Crystal  Space group  Method  Remark  Magnetic moment [μB/atom]
Ge4S5  P-3m1  r2SCAN+rVV10  -  0.00
CoPtO3  R-3, no. 148  r2SCAN  -  0.00
Cs2TlSb7  P-1, no. 2  r2SCAN+rVV10  -  0.00
BaPo  Fm-3m, no. 225  PBEsol  -  0.00
Na5Ca2N  P-3m1, no. 164  r2SCAN+rVV10  -  0.00
Rb2Sn2Te3  I2_13, no. 199  r2SCAN  -  0.00
In2Te3Se2  Cm, no. 8  r2SCAN+rVV10  -  0.00
NiPdO2  Pmmm, no. 47  HSE06  -  0.00
WC-type MoN  P-6m2, no. 187  r2SCAN  -  0.00
Fe2Pt2O7  P-1, no. 2  r2SCAN+U  -  0.00
PtVO4  C2/m, no. 12  r2SCAN+U  the magnetic order is undecided  0.00
BiInO3  R3c, no. 161  r2SCAN  -  0.00
Ba4HfBi4  P-43n, no. 218  r2SCAN+rVV10  -  0.00
CoNi6Zn  Fm-3m, no. 225  r2SCAN  -  0.72
Na2Sn2S3  I2_13, no. 199  r2SCAN  -  0.00
PtHfO4  Cmmm, no. 65  r2SCAN  -  0.00
B9C2N9  P1, no. 1  rev-vdW-DF2  -  0.00
TaFeCo4  P4/mmm, no. 123  r2SCAN  the magnetic order is undecided  1.67
PbSn2O6  Pbcn, no. 60  r2SCAN  -  0.00
Ti3SnO8  Immm, no. 71  r2SCAN  -  0.00
La5Ir3  P4/ncc  r2SCAN  -  0.00
OF2  Aea2, no. 41  r2SCAN+rVV10  -  0.00
MgInAlS4  Imma, no. 74  r2SCAN+rVV10  -  0.00
KNiH3  Pm-3m, no. 221  r2SCAN  -  0.00